Simulation summary

r2SCAN meta-GGA predicts that the 193Ir Mössbauer spectrum of La6Ni2Ir (P21/c) has a Mössbauer quadrupole splitting of iridium of 1.80 mm/s, an Ir-site V$_{zz}$ of 11.2 ×10²¹ V/m² and a η$_Q$(Ir) of 0.49.

r²SCAN+rVV10 shifted to the HSE06 gap gives potassium scandium neptunium telluride (K$_3$ScNp$_2$Te$_6$) (C2/m) a direct-transition absorption coefficient α(589 nm) of 13 per μm.

r²SCAN+U gives Al$_2$As$_2$EuO$_7$ (R32) a Curie transition temperature of 0.58 K, a mean-field transition temperature T$_{MF}$ of 0.96 K, a Weiss temperature of 0.96 K, a magnon bandwidth W of 0.10 meV, a magnon stiffness of 0.21 meV Å² and an exchange stiffness coefficient of 0.00 pJ/m.

r²SCAN with HSE06 band edges predicts that La on Ba's site in scheelite-type BaMoO4 (I41/a) (in the growth that favours it most) (remark: further charges may be stable) has an E$_f$(q = +1, E$_F$ = E$_{VBM}$) of -3.88 eV and an E$_f$(q = 0, E$_F$ = E$_{VBM}$) of 0.33 eV.

r²SCAN+rVV10 predicts that Cl$_6$Se$_4$Ta (P$\bar{1}$) has an electron band mass of 4.30 m0.

r²SCAN with HSE06 band edges predicts that a B-for-In substitution in indium gallium zinc oxide (ZnInGaO$_4$) (R3m) (in the growth that favours it most) has a formation energy (E$_F$ = E$_g$/2) of 2.96 eV.

r2SCAN meta-GGA gives barium manganese rhodium oxide (Ba$_2$MnRhO$_6$) (Fm$\bar{3}$m) a magnon stiffness of 476 meV Å² and an exchange stiffness coefficient of 8.0 pJ/m.

r2SCAN meta-GGA gives VPd$_2$Pt intermetallic (P2$_1$/m) a Pt-site V$_{zz}$ of -10.1 ×10²¹ V/m² and a η$_Q$(Pt) of 0.75.

r²SCAN+rVV10 with HSE06 band edges gives orthorhombic silver thiophosphate (010) grown on rhombohedral bismuth telluride (0001) a VBO (Ag$_3$PS$_4$ relative to Bi$_2$Te$_3$) of -0.52 eV and a CBO (Ag$_3$PS$_4$ relative to Bi$_2$Te$_3$) of 1.69 eV.

r2SCAN meta-GGA predicts that Sr5Pd2Sn (I4/mcm) has a Pd-site V$_{zz}$ of -7.01 ×10²¹ V/m², a η$_Q$(Pd) of 0.04, a modulus of the palladium nuclear quadrupole coupling e²Qq/h of 112 MHz, a Pd NQR frequency ν$_{NQR}$ (highest line) of 33.5 MHz, a Sn-site V$_{zz}$ of 1.23 ×10²¹ V/m² and a η$_Q$(Sn) of 0.00.

r²SCAN with spin–orbit coupling predicts that VCo$_2$Al$_3$ intermetallic (P4/mmm) has a m$_{orb}$(Co) for M ∥ c of 0.024 Bohr magnetons and a Co orbital moment for magnetization along the a axis of 0.033 Bohr magnetons.

r2SCAN meta-GGA predicts that Ca$_2$Ni$_2$Ir intermetallic (C2/c) has an Ir-site V$_{zz}$ of -10.3 ×10²¹ V/m², a η$_Q$(Ir) of 0.36, a modulus of the iridium nuclear quadrupole coupling e²Qq/h of 202 MHz and an Ir NQR frequency ν$_{NQR}$ (highest line) of 103 MHz.